| Crystal | Symmetry | Case | Theory | Remark | Surface formation energy [J m⁻²] |
|---|---|---|---|---|---|
| Nb2V3Mo2(10-11) surface | R-3m | 11.2 Å thick film | SevenNet-0 (machine-learned potential) | - | 3.07 |
| ScCoC2(100) surface | P4/nmm | 15.0 Å thick film | HISS | doubtful: it includes the strain energy of another functional's geometry | 2.37 |
| B5As3Sb2 | C2 | (100) surface, 7.8 Å film | PET-MAD-S 1.6 (machine-learned potential) | - | 1.66 |
| ordered SrMg0.5Zn0.5(110) surface | Fm-3m | 11.2 Å thick film | r2SCAN meta-GGA | - | 0.52 |